Computed values

When the Sc-Mn-Ir compound Sc2MnIr3 in No. 164 is calculated with r²SCAN, the ρ is 12.63 g/cc, the average distance from each atom to its closest neighbor is 2.701 Å, the a-axis lattice constant is 4.478 Å, the cell parameter along the c axis is 5.462 Å and the first-shell ⟨d⟩ at the Ir site is 2.880 Å.
We ran HSE06 on Mg3Al2S6 (magnesium aluminum sulfide) in No. 146 and found that its ρ is 2.094 g/cc, its average distance from each atom to its closest neighbor is 2.294 Å, its a-axis lattice constant is 6.859 Å, its cell parameter along the c axis is 18.64 Å and its first-shell ⟨d⟩ at the S site is 2.370 Å.
When K2NiH4 (potassium nickel hydride) in No. 139 is calculated with r²SCAN, the ρ is 2.615 g/cc, the average distance from each atom to its closest neighbor is 1.956 Å, the a-axis lattice constant is 3.762 Å, the cell parameter along the c axis is 12.65 Å and the first-shell ⟨d⟩ at the H site is 1.782 Å.
We ran PBEsol on Ag4InSn2Sb in Pmm2 and found that its ρ is 8.792 g/cc, its average distance from each atom to its closest neighbor is 2.827 Å, its a-axis lattice constant is 3.717 Å, its cell parameter along the b axis is 4.405 Å, its cell parameter along the c axis is 10.45 Å and its average of the 9 shortest interatomic distances from the Ag site is 2.924 Å.
We ran PBEsol on Cr3NiP4 in Cc and found that its ρ is 5.944 g/cc, its average distance from each atom to its closest neighbor is 2.268 Å, its a-axis lattice constant is 6.122 Å, its cell parameter along the b axis is 10.47 Å, its cell parameter along the c axis is 6.641 Å and its β (conventional cell) is 117.3 °.
When PbZr5C3Ge3 in No. 156 is calculated with r²SCAN, the ρ is 6.109 g/cc, the average distance from each atom to its closest neighbor is 2.362 Å, the a-axis lattice constant is 3.509 Å, the cell parameter along the c axis is 23.37 Å and the first-shell ⟨d⟩ at the Zr site is 2.150 Å.
We ran r²SCAN on the Ca-Mg-Hg-Al compound CaMgHg2Al2 in No. 164 and found that its ρ is 6.602 g/cc, its average distance from each atom to its closest neighbor is 2.821 Å, its a-axis lattice constant is 4.569 Å, its cell parameter along the c axis is 7.227 Å and its average of the 3 shortest interatomic distances from the Hg site is 2.639 Å.
We ran r²SCAN on CaMgMn4O10 in Amm2 (remark: not the ground state) and found that its ρ is 3.567 g/cc, its average distance from each atom to its closest neighbor is 1.797 Å, its a-axis lattice constant is 11.26 Å, its cell parameter along the b axis is 3.662 Å, its cell parameter along the c axis is 10.03 Å and its first-shell ⟨d⟩ at the Mn site is 1.659 Å.
When the Cu-Sn compound Cu2Sn in No. 194 is calculated with r²SCAN, the ρ is 8.681 g/cc, the average distance from each atom to its closest neighbor is 2.627 Å, the a-axis lattice constant is 4.441 Å, the cell parameter along the c axis is 5.506 Å and the average of the 11 shortest interatomic distances from the Sn site is 2.787 Å.
When NbSiC2 in P3m1 is calculated with r²SCAN, the ρ is 4.894 g/cc, the average distance from each atom to its closest neighbor is 1.960 Å, the a-axis lattice constant is 3.223 Å, the cell parameter along the c axis is 27.35 Å and the average of the 4 shortest interatomic distances from the Nb site is 2.078 Å.
When Ti2WMoSe8 (titanium tungsten molybdenum selenide) in No. 8 is calculated with r²SCAN+rVV10, the ρ is 6.527 g/cc, the average distance from each atom to its closest neighbor is 2.532 Å, the a-axis lattice constant is 26.46 Å, the cell parameter along the b axis is 3.362 Å, the cell parameter along the c axis is 5.911 Å and the β (conventional cell) is 102.9 °.
When Cu3Ag6In2 in C2/m is calculated with r²SCAN, the ρ is 9.767 g/cc, the average distance from each atom to its closest neighbor is 2.799 Å, the a-axis lattice constant is 9.216 Å, the cell parameter along the b axis is 3.909 Å, the cell parameter along the c axis is 10.42 Å and the β (conventional cell) is 104.7 °.
We ran r²SCAN+rVV10 on Cd3SeTe2 in P-3m1 and found that its ρ is 7.120 g/cc, its average distance from each atom to its closest neighbor is 2.945 Å, its a-axis lattice constant is 4.183 Å and its first-shell ⟨d⟩ at the Cd site is 2.958 Å.
When Hf3NbCu4 in P4/mmm is calculated with PBEsol, the ρ is 11.55 g/cc, the average distance from each atom to its closest neighbor is 2.730 Å, the a-axis lattice constant is 3.183 Å, the cell parameter along the c axis is 12.52 Å and the average of the 8 shortest interatomic distances from the Nb site is 2.689 Å.
When TaMo4S6Se4 in P3m1 is calculated with r²SCAN+rVV10, the ρ is 6.191 g/cc, the average distance from each atom to its closest neighbor is 2.471 Å, the a-axis lattice constant is 3.300 Å, the cell parameter along the c axis is 30.51 Å and the average of the 6 shortest interatomic distances from the Mo site is 2.473 Å.
We ran PBEsol on V4PbSiN2 in No. 10 and found that its ρ is 7.836 g/cc, its average distance from each atom to its closest neighbor is 2.170 Å, its a-axis lattice constant is 5.222 Å, its cell parameter along the b axis is 2.976 Å, its cell parameter along the c axis is 6.693 Å and its β (conventional cell) is 107.9 °.
We ran r²SCAN on LaMnP2 (lanthanum manganese phosphide) in No. 166 and found that its ρ is 5.178 g/cc, its average distance from each atom to its closest neighbor is 2.667 Å, its a-axis lattice constant is 3.974 Å, its cell parameter along the c axis is 17.99 Å and its average of the 6 shortest interatomic distances from the Mn site is 2.581 Å.
When Zn4PbTe5 in R-3m is calculated with r²SCAN, the ρ is 7.219 g/cc, the average distance from each atom to its closest neighbor is 2.901 Å, the a-axis lattice constant is 4.142 Å, the cell parameter along the c axis is 51.41 Å and the average of the 6 shortest interatomic distances from the Zn site is 2.887 Å.
When ReSTe in No. 186 is calculated with r²SCAN+D3(BJ), the ρ is 9.277 g/cc, the average distance from each atom to its closest neighbor is 2.494 Å, the a-axis lattice constant is 3.278 Å, the cell parameter along the c axis is 13.31 Å and the average of the 6 shortest interatomic distances from the Re site is 2.562 Å.
When Ti2PtSiGe in No. 87 is calculated with r²SCAN, the ρ is 8.557 g/cc, the average distance from each atom to its closest neighbor is 2.471 Å, the a-axis lattice constant is 8.908 Å and the cell parameter along the c axis is 7.661 Å.
We ran r²SCAN on Al5Ga3N4As4 in Cm and found that its ρ is 4.367 g/cc, its average distance from each atom to its closest neighbor is 1.972 Å, its a-axis lattice constant is 12.45 Å, its cell parameter along the b axis is 6.987 Å, its cell parameter along the c axis is 7.484 Å and its β (conventional cell) is 125.2 °.
We ran HSE06 on Na2MgZrSeS3 in P1 and found that its ρ is 3.353 g/cc, its average distance from each atom to its closest neighbor is 2.651 Å, its a-axis lattice constant is 7.592 Å, its cell parameter along the b axis is 7.594 Å and its cell parameter along the c axis is 7.983 Å.
We ran rVV10 on Si6H16O4P2 in No. 2 and found that its ρ is 1.414 g/cc, its average distance from each atom to its closest neighbor is 1.406 Å, its a-axis lattice constant is 5.486 Å, its cell parameter along the b axis is 6.756 Å, its cell parameter along the c axis is 10.50 Å and its average of the 2 shortest interatomic distances from the Si site is 1.492 Å.
We ran PBEsol on HfTaCoSi2 (hafnium tantalum cobalt silicide) in No. 119 and found that its ρ is 10.27 g/cc, its average distance from each atom to its closest neighbor is 2.471 Å, its a-axis lattice constant is 3.758 Å, its cell parameter along the c axis is 10.87 Å and its average of the 8 shortest interatomic distances from the Hf site is 2.891 Å.
We ran PBEsol on AlGaMgO4 (aluminum gallium magnesium oxide) in No. 160 and found that its ρ is 4.246 g/cc, its average distance from each atom to its closest neighbor is 1.928 Å, its a-axis lattice constant is 3.146 Å, its cell parameter along the c axis is 25.32 Å and its average of the 6 shortest interatomic distances from the Al site is 2.031 Å.
When the Co-Ru compound Co6Ru in No. 12 is calculated with r²SCAN, the ρ is 9.450 g/cc, the average distance from each atom to its closest neighbor is 2.480 Å, the a-axis lattice constant is 8.390 Å, the cell parameter along the b axis is 2.537 Å, the cell parameter along the c axis is 7.537 Å and the β (conventional cell) is 95.28 °.
We ran r²SCAN on Co6HfTiNbSi6 in No. 42 and found that its ρ is 7.315 g/cc, its average distance from each atom to its closest neighbor is 2.324 Å, its a-axis lattice constant is 5.151 Å, its cell parameter along the b axis is 9.599 Å, its cell parameter along the c axis is 15.45 Å and its average of the 16 shortest interatomic distances from the Nb site is 2.913 Å.
When SrTiAs2O8 in No. 15 is calculated with r²SCAN, the ρ is 4.079 g/cc, the average distance from each atom to its closest neighbor is 1.784 Å, the a-axis lattice constant is 16.70 Å, the cell parameter along the b axis is 5.444 Å, the cell parameter along the c axis is 8.299 Å and the β (conventional cell) is 116.9 °.
We ran r²SCAN on Ni5Cu4Ge2Sb in No. 156 (remark: doubtful: the cells may differ in a second way, such as a distortion that only some of them made, so their differences needn't come from the stated change) and found that its ρ is 9.131 g/cc, its average distance from each atom to its closest neighbor is 2.433 Å, its a-axis lattice constant is 4.028 Å, its cell parameter along the c axis is 10.54 Å and its first-shell ⟨d⟩ at the Ge site is 2.639 Å.
When Pr2Ru2Al2C (praseodymium ruthenium aluminum carbide) in No. 12 is calculated with PBEsol, the ρ is 7.090 g/cc, the average distance from each atom to its closest neighbor is 2.275 Å, the a-axis lattice constant is 10.88 Å, the cell parameter along the b axis is 4.213 Å, the cell parameter along the c axis is 7.247 Å and the β (conventional cell) is 129.2 °.
We ran r²SCAN on the Ag-Pt-Zn compound AgPt4Zn3 in No. 139 and found that its ρ is 15.27 g/cc, its average distance from each atom to its closest neighbor is 2.674 Å, its a-axis lattice constant is 4.032 Å, its cell parameter along the c axis is 14.50 Å and its average of the 12 shortest interatomic distances from the Ag site is 2.805 Å.
We ran PBEsol on GaB3N2P2 in Pm and found that its ρ is 3.375 g/cc, its average distance from each atom to its closest neighbor is 1.663 Å, its a-axis lattice constant is 3.449 Å, its cell parameter along the b axis is 2.717 Å, its cell parameter along the c axis is 10.09 Å and its β (conventional cell) is 90.07 °.